Calculated properties

orthorhombic Ca3SrO4 (Cmmm) by PBEsol → static dielectric constant 17.9
tetragonal CaLaRu2Sn2 (P4mm), biaxial ε∥ = +3%, (001) plane by r2SCAN → volume 25.6 Å³ per atom
tetragonal Y2O2ClI (P4mm) by PBEsol (remark: without LO-TO splitting) → highest zone-center phonon frequency 534 cm⁻¹
hexagonal NbSnS2Se2 (P-6m2), pressurized to 2 GPa by LDA → volume 19.9 Å³ per atom
rhombohedral VS2 (R3m) by r2SCAN+D3(BJ) → volume 17.4 Å³ per atom
trigonal Fr2HfF6 (P-3m1) by r2SCAN-L → mean electron effective mass 0.46 electron masses
Ti4SnC2Se (P-6m2), on the lattice of Zr4SnC2Se by PBEsol → theoretical band gap 0.00 eV
monoclinic PbC2N2S2 (C2/c) by r2SCAN → static dielectric constant 25.0
rhombohedral Ga2AlIn2Sb5 (R3m) by r2SCAN → volume 31.5 Å³ per atom
monoclinic Na2AcYS4 (P2/m) by HSE06 → shortest distance from Y to its first shell of neighbours 2.765 Å, longest distance from Y to its first shell of neighbours 2.803 Å
orthorhombic RuAuO3 (Pmmm) by HSE06 → density of states within about 0.2 eV of the Fermi level 0.134 states/eV per atom
monoclinic CuNiGe3O8 (Cm) by PBEsol → longitudinal speed of sound in a polycrystal 6.587 km/s, transverse speed of sound in a polycrystal 3.522 km/s, elastic Debye temperature 538.9 K
triclinic HgHBr (P1) by rVV10 → volume 25.8 Å³ per atom
cubic PdTl2F6 (Fm-3m), -0.75% [110] uniaxial strain by r2SCAN → theoretical band gap 1.94 eV
cubic In7AlAs8 (F-43m) by PBEsol → lowest optical phonon at the zone centre (negative if imaginary) 40.49 cm⁻¹, mean lattice thermal conductivity at 300 K 14.03 W/(m K), mean lattice thermal conductivity at 300 K with a single isotope of each element 14.05 W/(m K)
TiMoWAl (P4mm) by r2SCAN → density of states within about 0.2 eV of the Fermi level 0.497 states/eV per atom, mean Fermi velocity 3.109 10⁵ m/s, Drude plasma energy (mean over directions) 3.079 eV, Drude plasma energy (in the basal plane) 3.507 eV, Drude plasma energy (along c) 1.958 eV, resistivity times mean free path, ρλ (mean over directions) 18.71 10⁻¹⁶ Ω m²